DFT results

crystal & symmetry & method & result \\
\hline
InGaAl2P3Sb & Cm & DFT-r2SCAN & hole effective mass (harmonic mean over directions) 0.238 m₀; highest phonon frequency at q = 0 for the cell used in the calculation 430.3 1/cm; energy of mixing ΔE$_{mix}$ (reference states: In$_2$Al$_2$P$_3$Sb and Ga$_2$Al$_2$P$_3$Sb, both in space group Cm) -5.633 meV per atom \\
TiGe & P4/mmm & HSE12+SOC & volume 15.5 Å3/atom \\